crystal  symmetry  system  functional  result
rhombohedral Y2ScFe9  R-3m  -  DFT (r2SCAN)  shear modulus μ 51.0 GPa; elastic modulus (E) 133 GPa; ν 0.30; mass per unit volume 6.55 g/cc; hydrostatic bulk modulus 113 GPa; universal anisotropy index (5G_V/G_R + K_V/K_R − 6) 0.24
hexagonal BaHgO2  P6322  -  DFT (r2SCAN)  computed direct gap E_g^dir 2.90 eV; computed electronic band gap E_g with SOC included 2.78 eV
HfTi5Ru6  Immm  -  DFT (r2SCAN)  N(E_F) 0.19 per eV per atom
Ti5P3  Pnma  -  DFT (r2SCAN)  average Bader volume per Ti atom 10.8 Å3; average Bader volume per P atom 21.1 Å3
tetragonal La5RuIn  P4/mmm  Ru-99 Moessbauer spectrometry  DFT (r2SCAN)  Ru isomer shift relative to Ru metal 0.17 mm/s; quadrupole coupling eQV_zz at the Ru site -0.19 mm/s; EFG V_zz (Ru) -2.51 ×10²¹ V/m²; EFG asymmetry parameter η at the Ru site 0.00
orthorhombic Ba2LaInS5  Cmc21  -  hybrid DFT (HSE06)  computed direct gap E_g^dir 2.54 eV; computed electronic band gap E_g with SOC included 2.52 eV
tetragonal NaPuMoO4(SO4)  I-4  -  DFT (r2SCAN)  volume 12.7 Å³ per atom
triclinic Ti2O(PO4)2·2H2O  P-1  -  DFT (r2SCAN)  shortest H–O distance 0.97 angstrom; shortest P–O distance 1.52 angstrom; shortest Ti–O distance 1.77 angstrom